Within transition-state theory on r2SCAN+rVV10, the reaction Si-O + HCl → Si-Cl + H-O of one molecule with one Si-O bond in BPSG (Si28B6P4O75 model, Si:B:P = 14:3:2) (one representative site, d(Si–O) = 1.61 Å, ∠Si–O–Si = 150°, attacked Si bound to 4 O, leaving O to 2 Si) (remark: not checked against measurements; the glass is a bond-switching model; no tunnelling or back reaction) is found to have a log10 prefactor (s⁻¹, incl. ZPE term, 900 °C) of 11.2.